Calculations on the reaction OH* + CF3COOH → O2CCF3* + H2O (surface group's replacement) on hydroxylated MgO(111) (bridging OH coverage 13.1 nm⁻²) (0.91 nm² simulation cell) with rev-vdW-DF2//r2SCAN+rVV10 (remark: not checked against measurements; a barrierless path may exist; a higher saddle may lie on the way; a lower path may exist; the saddle covers only a later part of the step; the saddle covers only part of the step; the saddle may be that of another motion) yield an Ea,rev (largest minimum-to-saddle rise) of 0.89 eV.
With RPBE//r2SCAN+rVV10, we obtain for the reaction O-H* + TaCl5 → O-TaCl4* + HCl (first ligand exchange) on amorphous HfO₂ with a surface OH concentration of 6.7 per nm² (1.19 nm² simulation cell) (remark: r2SCAN+rVV10 missed its lab check on barriers; a higher saddle may lie on the way; one patch of a glass that a learned potential made; the saddle covers only a later part of the step; the saddle covers only part of the step; the saddle may be that of another motion) an Ea,rev (largest minimum-to-saddle rise) of 0.45 eV.
With HSE06-D3(BJ)//r2SCAN+rVV10, we obtain for the etch step *InF4 + HCl(g) → *InF4-Cl + H (on 1 F) (HCl splitting its H-Cl bond) on bixbyite-structure In₂O₃(111) after fluorination, 10.1 F·nm⁻² (lateral cell size: 1.78 nm²) (remark: not checked against measurements; a barrierless path may exist; other bonds change too; the product isn't quite the equation's; the surface has many forms, and lower ones may exist) a backward barrier of 0.42 eV.
Calculations on the reaction O2 → O* + O* (dissociative adsorption) on clean iridium (111) surface (1.02 nm² simulation cell) with RPBE//r2SCAN+rVV10 (remark: r2SCAN+rVV10 missed its lab check on barriers; its electronic state is in doubt) yield a reverse activation barrier Ea(rev) of 1.24 eV.
With rev-vdW-DF2//r2SCAN+rVV10, we obtain for the reaction In(CH3)3(g) + H* → In(CH3)2* + CH4(g) (exchange with a surface group; the molecule's C atom bonds to the surface group's H atom, and the rest of the molecule stays on the surface) at a surface In atom on InN(0001):H (75% H coverage of the top-layer atoms, lateral cell area 1.30 nm²) (remark: not checked against measurements; a carrier lies partly on the slab's underside; other bonds change too; the product isn't quite the equation's) a reverse barrier from the adsorbed products of 1.85 eV.
With rev-vdW-DF2//r2SCAN+rVV10, we obtain for the reaction N-TaCl4* + H → N-TaCl3* + HCl (ligand's removal by a hydrogen atom; following N-H* + TaCl5 → N-TaCl4* + HCl; the grafted Ta is bonded to one N of the surface) on θ-TaN(0001), with a full layer of NH in the places of the next N (0.89 nm² cell) (remark: not checked against measurements; a structure isn't fully relaxed; its electronic state is in doubt; other bonds change too) a reverse barrier from the adsorbed products of 3.02 eV.
Calculations on the etch step (*O)SiF3 + H2O(g) + H2O(g) → *OH + H2O(g) + SiF3(OH)(g) (H2O breaking the last Si-O back bond, with a second H2O as the proton's relay; once the site has reacted with 2 HF) on α-cristobalite SiO2(101) with 4.9 single silanols per nm² (1.63 nm² cell) with HSE06-D3(BJ)//r2SCAN+rVV10 with a CCSD(T) cluster correction (remark: r2SCAN+rVV10 missed its lab check on barriers; a higher saddle may lie on the way; the saddle covers only a later part of the step; the saddle covers only part of the step) yield a reverse barrier from the adsorbed products of 0.83 eV.
Calculations on an unsaturated bond on a Si atom bonded to three other Si atoms, close to the interface of HfO₂ on Si(001) (0.7 Å into the Si from interface 2, the lower (001) face of Si against HfO2, total charge 0, reaction: Si-Cl + H2O → Si-OH + HCl) with DFT (r2SCAN) (remark: one path at one site in one model; an end point may not be fully relaxed; more than one step, with one saddle converged; the path dips below its end; not checked against measurements) yield a backward barrier of 1.30 eV.
Calculations on the etch step (*N)SiF3 + Cl2(g) → *NCl + SiClF3(g) (Cl2 breaking the last Si-N back bond; once the site has reacted with 2 HF; the site also has a dative bond) on β-Si3N4(0001) with 6.0 NH2 and 6.0 NH per nm² (1.50 nm² cell) with rev-vdW-DF2//r2SCAN+rVV10 (remark: r2SCAN+rVV10 missed its lab check on barriers; a higher saddle may lie on the way; a lower path may exist; other bonds change too; the by-product is still bonded; the reference surface relaxed to a lower form) yield a reverse barrier from the adsorbed products of 1.24 eV.
With HSE06-D3(BJ)//r2SCAN+rVV10, we obtain for the etch step F(g) → F (on its neighbour Si), with the surface's Si-Si parted (the first reaction of F• near the Ge-Si back bond of (*Ge)(*Si)(*SiF)GeF) on F-terminated Si₀.₅Ge₀.₅(100)-(2×1) surface with one F per dimer atom (near the site: one Si atom starts bonded to Si at 2.34, Si at 2.37, Si at 2.37, Ge at 2.40 Å, 1.22 nm² cell) (remark: this method missed its lab check on barriers; a barrierless path may exist; a lower path may exist; another bond may react more easily; its electronic state is in doubt; one random arrangement of the alloy; semilocal DFT tends to lower or remove radicals' barriers; the etchant has already bound at the start; the saddle covers only part of the step; the saddle may be that of another motion) a barrier height for the reverse reaction of 0.94 eV.
Calculations on the reaction OH* + H* → H2O(g) (recombinative desorption) at an adatom and the nearest rest atom (N-H and Al-OH) on otherwise H-terminated AlN(0001)-(2×2) with N adatoms (1.00 nm² simulation cell) with ωB97M-V//r2SCAN+rVV10 (remark: r2SCAN+rVV10 missed its lab check on barriers; other bonds change too; the saddle may be that of another motion) yield a reverse barrier from the adsorbed products of 1.23 eV and an overall barrier height, largest energy difference between any state and a later, higher one, counting desorption of 4.35 eV.
With r2SCAN+rVV10, we obtain for the reaction O-H* + ZnEt2 → O-ZnEt* + C2H6 (first ligand exchange) on GaN(0001) with three quarters of the topmost Ga atoms bearing OH and the remaining quarter bearing H₂O (1.05 nm² simulation cell) (remark: this method missed its lab check on barriers; a higher saddle may lie on the way; other bonds change too; the polar slab has an unscreened field; the saddle covers only a later part of the step; the saddle covers only part of the step) a reverse barrier from the adsorbed products of 0.23 eV.
With hybrid DFT (HSE06), we obtain for a Si dangling bond (backed by three Si, a centre of the Pb family) near the interface of SiO2 on Si(001) (0.9 Å into the Si from interface 1, total charge 0, reaction: Si-H + H2O → Si-OH + H2) (remark: one path at one site in one model; not checked against measurements) a backward barrier of 1.95 eV.
With DFT (r2SCAN), we obtain for Si_2O≡Si dangling bond near the Si(001)/Al₂O₃ interface (0.6 Å into the Si from interface 1, the upper (001) face of Si against Al2O3, total charge 0, reaction: Si-H + NH3 → Si-NH2 + H2) (remark: one path at one site in one model; the bonds that change differ from those named; the products have a lower arrangement; not checked against measurements) a backward barrier of 0.53 eV and an energy of reaction (final minus initial state) of 0.49 eV.
Calculations on a Ga dangling bond (back-bonds to two As and one O) near Al₂O₃ on In₀.₅Ga₀.₅As(001) with a cation-terminated surface (0.5 Å into the In0.5Ga0.5As from interface 2, the lower cation-terminated (001) face of In0.5Ga0.5As against Al2O3, total charge 0, reaction: among the atoms of Ga-H + H′2, a step that breaks In-H and H-H and forms Ga-H, In-O and H-H) with HISS (remark: one path at one site in one model; a more direct path may be much lower; not checked against measurements) yield a backward barrier of 0.88 eV.
Calculations on the etch step (*Ge)2(*GeI)GeI + I(g) → (*Ge)2GeI2 + *GeI• (I• breaking the Ge-Ge dimer bond) on dimer-reconstructed Ge(100)-(2×1) surface with each dimer atom capped by one I (in-plane supercell area: 1.28 nm2) with HSE06-D3(BJ)//r2SCAN+rVV10 with a ωB97M-V cluster correction (remark: r2SCAN+rVV10 missed its lab check on barriers; a barrierless path may exist; its electronic state is in doubt; semilocal DFT tends to lower or remove radicals' barriers; the product isn't quite the equation's) yield a reverse activation barrier relative to an intermediate of 0.72 eV.
With RPBE, we obtain for an O vacancy near the interface of SiO2 on Si0.5Ge0.5(001) strained to Si (5.7 Å into the amorphous SiO2 from interface 1, total charge 0, reaction: Si-Si + H2 → Si-H + H-Si) (remark: one path at one site in one model; not checked against measurements) a backward barrier of 2.85 eV.
Calculations on a Si₂Ge-back-bonded Ge dangling bond near the interface of SiO₂ with strain-free Si₀.₇₅Ge₀.₂₅(001) (1.4 Å into the Si0.75Ge0.25 from interface 1, total charge +1, reaction: Ge-H + H on an anion → bare Ge + H2) with HISS (remark: one path at one site in one model; the same calculation in HSE06 missed its lab check) yield a backward barrier of 0.37 eV.
Calculations on an N vacancy near the interface of Si₃N₄ on the polar faces of Al₀.₂₅Ga₀.₇₅N (0.8 Å into the Al0.25Ga0.75N from interface 2, the N face, (000-1), of Al0.25Ga0.75N against Si3N4, total charge +1, reaction: the N vacancy + H2 → 2 H on its cations) with HISS (remark: one path at one site in one model; the H2 is bound to the site; a doubtful saddle; no saddle lies above both ends; more than one step, with one saddle converged; the path dips below its end; not checked against measurements) yield a backward barrier of 1.48 eV.
Calculations on an O vacancy near the o-HfO₂(100)/a-SiO₂ interface (5.0 Å into the amorphous SiO2 from interface 1, total charge 0, reaction: Si-Si + H2O → Si-OH + H-Si) with RPBE (remark: one path at one site in one model; may include a change elsewhere in the stack; the products have a lower arrangement; not checked against measurements) yield a backward barrier of 2.28 eV.
With rev-vdW-DF2//r2SCAN+rVV10, we obtain for the reaction SiH2Cl* → SiHCl* + H* (decomposition of an adsorbed fragment; the group's H moves to a surface Si atom that is two bonds from its site) at the two atoms of one dimer (Si-SiH2Cl and Si-Cl) on otherwise clean Si(001)-2×1 under +1.5% in-plane strain (2.44 nm² simulation cell) (remark: r2SCAN+rVV10 missed its lab check on barriers; a bare dimer is flat rather than buckled in some state; a ligand bridges two atoms, which the equation doesn't show; a spin crossing wasn't calculated; a state may be no true minimum; its electronic state is in doubt; on this stretched face a flat dimer may be lower; the reference surface relaxed to a lower form) a reverse activation barrier Ea(rev) of 0.76 eV.
Calculations on the etch step *SH + *SH → *S + H2S(g) (H2S forming from SH and a neighbouring SH; once the site has reacted with 2 HCl) on clean zincblende ZnS(110) (in-plane supercell area: 1.22 nm2) with ωB97M-V//r2SCAN+rVV10 (remark: not checked against measurements; a higher saddle may lie on the way; a spin crossing wasn't calculated; other bonds change too; the initial surface may have a lower form; the path doesn't form the gaseous product; the saddle covers only a later part of the step; the saddle covers only part of the step) yield a reverse barrier from the adsorbed products of 1.12 eV.
Calculations on an As dangling bond on an As–As pair whose other back-bonds go to two Ga, near the Al₂O₃/As-terminated GaAs(001) interface (1.6 Å into the GaAs from interface 2, the lower As-terminated (001) face of GaAs against Al2O3, total charge 0, reaction: As• + NH3 → As-NH2 + H) with HISS (remark: one path at one site in one model; the released atom ends up bonded, not free; an end point may not be fully relaxed; more than one step, with one saddle converged; not checked against measurements) yield a backward barrier of 1.25 eV.
With hybrid DFT (HSE06), we obtain for an O vacancy near the interface of Al2SiO5 on GaN(0001) (2.4 Å into the amorphous Al2SiO5 from interface 1, the Ga face, (0001), of GaN against Al2SiO5, total charge +1, reaction: among the atoms of Si-H-Si, a step that breaks O-Al, O-Si, O-Al and Si-H and forms O-H, Al-O and Si-Si) (remark: one path at one site in one model; a more direct path may be much lower; the products have a lower arrangement; not checked against measurements) a backward barrier of 1.89 eV.